- cubic HfRhIrZn [F-43m, cubic]: DFT (r2SCAN) 5d orbital population per Hf atom (occupied states) 3.1, band center ε_5d − EF of occupied Hf states -3.59 eV, 4d orbital population per Rh atom (occupied states) 8.4, band center ε_4d − EF of occupied Rh states -3.12 eV, 5d orbital population per Ir atom (occupied states) 8.2, band center ε_5d − EF of occupied Ir states -3.26 eV